Simulation summary

monoclinic ZrO2 (P2_1/c, no. 14), Nb_Zr–Sr_Zr, charge 0, spin 1/2, about C1 symmetry, nucleus: Sr with 7 O at 2.34 to 2.47 Å, part of the defect, 2.38 Å from the atom with the most spin by HSE06 (remark: this charge is never the stable one; the sign means little, as η is near 1) → ⁸⁷Sr quadrupolar coupling constant CQ -64.1 MHz, ηQ 0.94
tetragonal SrTiO3, Ir_Ti defect, charge +1, spin 1, about C1 symmetry, nucleus: Sr with 12 O at 2.64 to 2.87 Å, 3.4 Å from the atom with the most spin by r2SCAN on HSE06 geometries (remark: some of the distortion may be the host's own; the sign means little, as η is near 1) → ⁸⁷Sr quadrupolar coupling constant CQ -7.76 MHz
monoclinic HfO2, N_O–Sr_Hf, charge +2, spin 1/2, on the O site with 3 Hf at a mean 2.08 Å, about C1 symmetry, nucleus: Sr with 7 O at 2.27 to 3.03 Å and 1 N at 2.99 Å, part of the defect, 2.99 Å from the atom with the most spin by HSE06 → ⁸⁷Sr quadrupolar coupling constant CQ 135 MHz, ηQ 0.74, atomic spin population (Voronoi partitioning) 0.001 electrons
wurtzite AlN (P63mc), Sr on Al's site, charge +2, spin 3/2, about Cs symmetry, nucleus: Sr with 5 N at 2.26 to 2.93 Å, part of the defect, 2.3 Å from the atom with the most spin by PBEsol on HSE06 geometries (remark: the ground state is unsure; rough, as it's sensitive to the k-mesh) → ⁸⁷Sr quadrupolar coupling constant CQ -3.22 MHz